{"compound": "rhombohedral B2 Cr1 O6 Y1", "space_group": "R-3", "system": "at T = 300 K", "method": "r2SCAN+U", "lattice thermal conductivity [W/(m K)]": 12, "isotopically pure lattice thermal conductivity [W/(m K)]": 12, "lattice thermal conductivity in 100 nm grains [W/(m K)]": 7.3, "lattice thermal diffusivity [mm²/s]": 4.8, "isochoric heat capacity [MJ/(m³ K)]": 2.53, "heat capacity weighted anharmonic linewidth percent of frequency": 1.2}
{"compound": "BaTaF7", "space_group": "P21/m", "system": "at 300 K", "method": "r2SCAN", "lattice thermal conductivity (a) [W/(m K)]": 0.71, "lattice thermal conductivity (b) [W/(m K)]": 0.77, "lattice thermal conductivity (c) [W/(m K)]": 0.87}